Simulation summary

According to r2SCAN, the Zr2TiRuN4 (010) surface (P21/m) (t_film = 8.0 Å) has a surface energy σ of 2.56 J m⁻².
According to r2SCAN+rVV10, the RhNi4Al5 (110) surface (P4/mmm) (t_film = 6.1 Å) (remark: doubtful: it includes the strain energy of another functional's geometry) has a surface energy σ of 2.04 J m⁻².
According to r2SCAN, the Zr2NbCN2 (001) surface (I4/mmm) (t_film = 13.7 Å) has a surface energy σ of 1.17 J m⁻².
At the optB88-vdW level, the La2Pt2SbP (11-20) surface (P3m1) (t_film = 4.4 Å) (remark: doubtful: it includes the strain energy of another functional's geometry) shows a surface energy σ of 1.05 J m⁻².
According to GAM, the Ba2PdCuP2 (11-20) surface (P-6m2) (t_film = 4.2 Å) (remark: doubtful: it includes the strain energy of another functional's geometry) has a surface energy σ of 0.49 J m⁻².
At the HSE06 level, the BaSn2Te3 (110) surface (Pmc21) (t_film = 8.2 Å) shows a surface energy σ of 0.26 J m⁻².
According to WC, the CaLaZn (100) surface (I4mm) (t_film = 5.4 Å) (remark: doubtful: it includes the strain energy of another functional's geometry) has a surface energy σ of 1.11 J m⁻².
According to r2SCAN, the Tl2HfSe3 (010) surface (P21/m) (t_film = 4.0 Å) has a surface energy σ of 0.26 J m⁻².
At the PET-MAD-S 1.6 (machine-learned potential) level, the (11-20) surface of SrHfP2 (R3m) (9.6 Å film) shows a surface energy σ of 1.07 J m⁻².
According to HISS, the V8Mo (100) surface (I4/mmm) (t_film = 4.5 Å) (remark: doubtful: it includes the strain energy of another functional's geometry) has a surface energy σ of 2.85 J m⁻².
According to PET-MAD-S 1.6 (machine-learned potential), the (111) surface of RuIr3 (Pm-3m) (11.0 Å film) has a surface energy σ of 2.53 J m⁻².
At the PET-OMat-S (machine-learned potential) level, the Hf2CoNi6 (001) surface (C2/m) (t_film = 17.8 Å) shows a surface energy σ of 2.18 J m⁻².
At the PBEsol level, the (110) surface of TaCo (Cmcm) (12.7 Å film) shows a surface energy σ of 2.85 J m⁻².
According to EAM (force field), the AuCu4 (110) surface (I4/m) (t_film = 4.1 Å) has a surface energy σ of 1.68 J m⁻². In the lab, Cu0.8Au0.2 (alloy) shows a mean surface energy of 1.16 J/m² (1123 K).
According to r2SCAN, the Fe3In (0001) surface (P63/mmc) (t_film = 8.4 Å) has a surface energy σ of 1.63 J m⁻².
At the PBEsol level, the (001) surface of AgBO2 (C2/c) (9.5 Å film) shows a surface energy σ of 0.70 J m⁻².
According to PBEsol, the Hg3Zn2Te5 (100) surface (Imm2) (t_film = 8.9 Å) has a surface energy σ of 0.22 J m⁻².
At the r2SCAN level, the CaRu2CP (100) surface (Cmcm) (t_film = 7.5 Å) shows a surface energy σ of 1.78 J m⁻².
At the PBEsol level, the FePt4Ni3 (100) surface (I4/mmm) (t_film = 9.5 Å) shows a surface energy σ of 2.47 J m⁻².
At the r2SCAN level, the (010) surface of ZrTiPt2Si2 (Pmc21) (14.9 Å film) shows a surface energy σ of 2.36 J m⁻².
According to PET-MAD-S 1.6 (machine-learned potential), the Ta4Ga2N (100) surface (Pbam) (t_film = 3.6 Å) has a surface energy σ of 2.59 J m⁻².
According to PBEsol, the Cu3Sn (111) surface (Pm-3m) (t_film = 4.4 Å) has a surface energy σ of 0.97 J m⁻².
At the PBEsol level, the Li3NbO4 (110) surface (Pmn21) (t_film = 8.5 Å) shows a surface energy σ of 0.49 J m⁻².
According to PET-MAD-S 1.6 (machine-learned potential), the RaAg2SiSe4 (001) surface (I222) (t_film = 8.4 Å) (remark: doubtful) has a surface energy σ of 0.34 J m⁻².